Computed values

Task: estimate the result of a mean-field microkinetic model on RPBE//rev-vdW-DF2 (worse than guessing on published processes) for thermal atomic layer deposition of rhodium on Rh(100) from cyclopentadienylbis(ethylene)rhodium(I) with H₂ as the co-reactant (doses: 10 Pa for 2 s then 100 Pa for 10 s, with 5 s purges) (remark: this model missed its lab check; the precursor already loosens a ligand as it lands; the model has no sink for the precursor's carbon, so any that stays limits growth; no growth of Rh, with solid C favoured; that may be false, as this functional puts deposition too far uphill).
Answer: net per-cycle Rh growth at 100 °C 0.045 atoms/nm², net per-cycle Rh growth at 200 °C 0.044 atoms/nm², net per-cycle Rh growth at 300 °C 0.029 atoms/nm² and net per-cycle Rh growth at 400 °C 0.018 atoms/nm²